β-silicon nitride (No. 176), pair made of a nitrogen vacancy and antisite silicon on the nitrogen sublattice, N sites with 3 Si ligands, mean bond length 1.73 Å, and 3 Si ligands, mean bond length 1.74 Å, net spin moment 1 μB when the charge is +1 and 0 μB when it is 0, metastable geometry at charge 0 by DD-r2SCAN (remark: such values missed their lab check) => vertical emission energy for radiative electron capture at charge state +1 3.30 eV, vertical photoionization energy for electron emission from charge state 0 5.29 eV, vertical photoluminescence energy for hole capture at charge 0 1.66 eV, vertical photoionization energy for hole emission from charge state +1 3.66 eV
monoclinic HfO2 (P21/c), In on Hf's site next to a vacancy of O, on the O site with 3 Hf neighbours at a mean 2.08 Å, net spin 1 μB at charge 0 and 0 μB at charge -1 by DD-r2SCAN (remark: one charge is never the lowest (negative U); such values missed their lab check) => vertical emission energy for radiative electron capture at charge state 0 1.22 eV, vertical photoionization energy for electron emission from charge state -1 4.29 eV
carbon (C) (No. 227), substitutional mercury impurity, net magnetization 3 μB (q = +1), 2 μB (q = 0) by HISS (remark: the spin is unsure; such values missed their lab check) => vertical emission energy for radiative electron capture at charge state +1 3.82 eV, vertical photoionization energy for electron emission from charge state 0 4.14 eV, vertical photoluminescence energy for hole capture at charge 0 1.88 eV, vertical photoionization energy for hole emission from charge state +1 2.19 eV
diamond cubic Si (Fd-3m), interstitial Ca, net spin 1 μB at charge +1 and 2 μB at charge 0 by DFT (r2SCAN) (remark: the spin is unsure; such energies were too low in their lab check) => vertical photoluminescence energy for hole capture at charge 0 0.74 eV, vertical photoionization energy for hole emission from charge state +1 0.76 eV
quartz (silica) (No. 154), platinum incorporated on the silicon sublattice, net magnetization 1 μB (q = -3), 0 μB (q = -4) by DD-r2SCAN (remark: one charge is never the lowest (negative U); an unsure charge correction; such values missed their lab check) => vertical emission energy for radiative electron capture at charge state -3 0.18 eV, vertical photoionization energy for electron emission from charge state -4 3.16 eV, vertical photoluminescence energy for hole capture at charge -4 7.42 eV, vertical photoionization energy for hole emission from charge state -3 10.40 eV
IGZO (InGaZnO4) (No. 10), zinc–oxygen divacancy, ordered-cation cell, O site, neighbours 2 Ga + 2 Zn, d_avg = 1.99 Å, M = 0 μB (q = +2), M = 1 μB (q = +1), metastable at q = +2 by HISS (remark: may be a broken-symmetry spin state; one charge is never the lowest (negative U); such values missed their lab check) => vertical emission energy for radiative electron capture at charge state +2 1.82 eV, vertical photoionization energy for hole emission from charge state +2 2.23 eV
alpha-Al2O3 (R-3c), Br on O's site, net spin 2 μB at charge +3 and 1 μB at charge +2 by HISS (remark: one charge is never the lowest (negative U); the spin is unsure; such values missed their lab check) => vertical emission energy for radiative electron capture at charge state +3 6.60 eV, vertical photoionization energy for hole emission from charge state +3 2.84 eV
4H-SiC (P63mc), Mg on Si's site next to a vacancy of C, on the hexagonal site of Si and the quasi-cubic site of C, net spin 1 μB at charge +1 and 0 μB at charge 0 by HISS (remark: such values missed their lab check) => vertical emission energy for radiative electron capture at charge state +1 2.55 eV, vertical photoionization energy for electron emission from charge state 0 3.53 eV, vertical photoluminescence energy for hole capture at charge 0 0.15 eV, vertical photoionization energy for hole emission from charge state +1 1.13 eV
beta-Ga2O3 (C2/m), Tc on Ga's site, on the Ga site with 6 O neighbours at a mean 2.00 Å, net spin 3 μB at charge +1 and 2 μB at charge 0 by DD-r2SCAN (remark: the host also self-traps holes; such values missed their lab check) => vertical photoluminescence energy for hole capture at charge 0 3.38 eV, vertical photoionization energy for hole emission from charge state +1 5.18 eV
wurtzite GaN (P63mc), Ru on Ga's site, net spin 1 μB at charge +2 and 0 μB at charge +1 by DFT (r2SCAN) (remark: such energies were too low in their lab check) => vertical emission energy for radiative electron capture at charge state +2 1.76 eV, vertical photoionization energy for hole emission from charge state +2 0.60 eV
diamond-cubic Ge (Fd-3m), Rh on Ge's site, net spin 1 μB at charge 0 and 0 μB at charge -1 by DD-r2SCAN (remark: such values missed their lab check) => vertical emission energy for radiative electron capture at charge state 0 0.09 eV, vertical photoionization energy for electron emission from charge state -1 0.41 eV, vertical photoluminescence energy for hole capture at charge -1 0.29 eV, vertical photoionization energy for hole emission from charge state 0 0.61 eV
indium phosphide (InP), oxygen incorporated on the phosphorus sublattice, net magnetization 0 μB (q = +1), 1 μB (q = 0) by DD-r2SCAN (remark: such values missed their lab check) => vertical emission energy for radiative electron capture at charge state +1 0.20 eV, vertical photoionization energy for electron emission from charge state 0 0.44 eV, vertical photoluminescence energy for hole capture at charge 0 1.04 eV, vertical photoionization energy for hole emission from charge state +1 1.28 eV
monoclinic ZrO2 (P21/c), Al on Zr's site, net spin 1 μB at charge 0 and 0 μB at charge -1 by HISS (remark: the same atoms are lower as another defect; such values missed their lab check) => vertical emission energy for radiative electron capture at charge state 0 3.02 eV
bixbyite indium oxide, nickel incorporated on the indium sublattice, In site with O coordination number 6 and average bond distance 2.18 Å, supercell moment 0 μB for charge +1, 1 μB for charge 0 by DFT (r2SCAN) (remark: the host also self-traps holes; such energies were too low in their lab check) => vertical photoluminescence energy for hole capture at charge 0 0.10 eV
hexagonal La2O3 (P-3m1), vacancy of La, net spin 0 μB at charge -1 and 1 μB at charge -2, in a metastable form at charge -2 by DD-r2SCAN (remark: a lower electronic state was found; one charge is never the lowest (negative U); such values missed their lab check) => vertical emission energy for radiative electron capture at charge state -1 0.07 eV